{"compound": "gaseous InCl2Br", "system": "name: bromodichloroindium", "method": "ωB97M-V//ωB97X-D3(BJ)", "In 5s character of the added electron's orbital in the geometry-optimised anion [%]": 39, "Cl 3p character of the added electron's orbital in the geometry-optimised anion [%]": 21, "In 5p character of the added electron's orbital in the geometry-optimised anion [%]": 20, "Br 4p character of the added electron's orbital in the geometry-optimised anion [%]": 13, "proportion of the added electron's orbital lying outside the occupied shells of the free atoms at the optimized anion geometry [%]": 6, "excess-electron orbital RMS radius (optimised anion) [Å]": 2.2}
{"compound": "gaseous In(OMe)3", "system": "name: trimethoxoindium", "method": "ωB97M-V//ωB97X-D3(BJ)", "In 5s character of the added electron's orbital in the geometry-optimised anion [%]": 35, "In 5p character of the added electron's orbital in the geometry-optimised anion [%]": 29, "O 2p character of the added electron's orbital in the geometry-optimised anion [%]": 23, "proportion of the added electron's orbital lying outside the occupied shells of the free atoms at the optimized anion geometry [%]": 5, "excess-electron orbital RMS radius (optimised anion) [Å]": 2.0}
{"compound": "gaseous InF(NH2)2", "system": "name: diamidofluoroindium", "method": "ωB97M-V//ωB97X-D3(BJ)", "In 5s character of the added electron's orbital in the geometry-optimised anion [%]": 34, "In 5p character of the added electron's orbital in the geometry-optimised anion [%]": 28, "N 2p character of the added electron's orbital in the geometry-optimised anion [%]": 20, "F 2p character of the added electron's orbital in the geometry-optimised anion [%]": 4, "proportion of the added electron's orbital lying outside the occupied shells of the free atoms at the optimized anion geometry [%]": 9, "excess-electron orbital RMS radius (optimised anion) [Å]": 2.1}
{"compound": "gaseous InF(OH)2", "system": "name: fluorodihydroxoindium", "method": "ωB97M-V//ωB97X-D3(BJ)", "In 5s character of the added electron's orbital in the geometry-optimised anion [%]": 42, "In 5p character of the added electron's orbital in the geometry-optimised anion [%]": 22, "O 2p character of the added electron's orbital in the geometry-optimised anion [%]": 17, "F 2p character of the added electron's orbital in the geometry-optimised anion [%]": 6, "proportion of the added electron's orbital lying outside the occupied shells of the free atoms at the optimized anion geometry [%]": 9, "excess-electron orbital RMS radius (optimised anion) [Å]": 1.9}
{"compound": "gaseous InMe(NiPr2)", "system": "name: (diisopropylamido)(methyl)indium", "method": "ωB97M-V//ωB97X-D3(BJ)", "In 5s character of the added electron's orbital in the geometry-optimised anion [%]": 34, "In 5p character of the added electron's orbital in the geometry-optimised anion [%]": 32, "C 2p character of the added electron's orbital in the geometry-optimised anion [%]": 18, "proportion of the added electron's orbital lying outside the occupied shells of the free atoms at the optimized anion geometry [%]": 4, "excess-electron orbital RMS radius (optimised anion) [Å]": 2.2}
{"compound": "gaseous InMe(OtBu)", "system": "name: (tert-butoxo)(methyl)indium", "method": "ωB97M-V//ωB97X-D3(BJ)", "In 5s character of the added electron's orbital in the geometry-optimised anion [%]": 33, "In 5p character of the added electron's orbital in the geometry-optimised anion [%]": 26, "C 2p character of the added electron's orbital in the geometry-optimised anion [%]": 21, "O 2p character of the added electron's orbital in the geometry-optimised anion [%]": 8, "proportion of the added electron's orbital lying outside the occupied shells of the free atoms at the optimized anion geometry [%]": 6, "excess-electron orbital RMS radius (optimised anion) [Å]": 2.2}
{"compound": "gaseous InBr3(NHMe2)", "system": "name: tribromo(dimethylamine)indium", "method": "ωB97M-V//ωB97X-D3(BJ)", "In 5s character of the added electron's orbital in the geometry-optimised anion [%]": 41, "Br 4p character of the added electron's orbital in the geometry-optimised anion [%]": 39, "In 5p character of the added electron's orbital in the geometry-optimised anion [%]": 13, "proportion of the added electron's orbital lying outside the occupied shells of the free atoms at the optimized anion geometry [%]": 4, "excess-electron orbital RMS radius (optimised anion) [Å]": 2.5}
{"compound": "gaseous InCl(NH2)", "system": "name: amidochloroindium", "method": "ωB97M-V//ωB97X-D3(BJ)", "In 5s character of the added electron's orbital in the geometry-optimised anion [%]": 45, "In 5p character of the added electron's orbital in the geometry-optimised anion [%]": 19, "N 2p character of the added electron's orbital in the geometry-optimised anion [%]": 15, "Cl 3p character of the added electron's orbital in the geometry-optimised anion [%]": 12, "proportion of the added electron's orbital lying outside the occupied shells of the free atoms at the optimized anion geometry [%]": 4, "excess-electron orbital RMS radius (optimised anion) [Å]": 2.1}